With SevenNet-0 (machine-learned potential), we obtain for Ir3 Ru1 S8 [R-3] a volume of 16 Å³/atom.
Calculations on C4 Mo1 Nb3 [R-3m] with DFT (PBEsol) yield a volume of 11 Å³/atom.
Calculations on N3 O1 Ti4 [Cmmm] with DFT (r2SCAN) yield a volume of 10 Å³/atom.
With hybrid DFT (HSE06), we obtain for Cs3 F6 Sc1 [Fm-3m] a volume of 23 Å³/atom.
With HSE06+D3, we obtain for beta-As2Te3 [R-3m] a calculated band gap of 0.4 eV. When As2Te3 (C2/m) is measured, the band gap is 1.0 eV (298 K).
With BEEF-vdW, we obtain for RuCo4Al5 [P4/mmm] a formation energy of -0.6 eV/atom.
With rVV10, we obtain for C10H7N3 [P-1] (remark: doubtful: the cell isn't fully relaxed) a formation energy of -0.1 eV/atom.
Calculations on Li4 Zn3 [R-3m] (started as C2/m) with WC yield a bulk modulus of 51 GPa.